* zincite (ZnO), Mo substituting for Zn, charge +2, spin 1, about C3v symmetry, nucleus: Mo with 5 O at 1.91 to 2.19 Å, part of the defect and with the most spin: PBEsol on HSE06 geometries (remark: not checked against measurements) ⁹⁵Mo nuclear quadrupole coupling constant 6.04 MHz
* 3C-SiC (F-43m, No. 216), Mo substituting for Si, 3C polytype, charge 0, spin 1, about Td symmetry, nucleus: Mo with 4 C at 2.03 Å, part of the defect and with the most spin: r2SCAN on HSE06 geometries (remark: not checked against measurements) ⁹⁵Mo nuclear quadrupole coupling constant 0.00 MHz
* sapphire (Al$_2$O$_3$), Mo substituting for Al, charge 0, spin 3/2, about C3 symmetry, nucleus: Mo with 6 O at 2.03 to 2.08 Å, part of the defect and with the most spin: r2SCAN on HSE06 geometries (remark: not checked against measurements) ⁹⁵Mo nuclear quadrupole coupling constant -0.66 MHz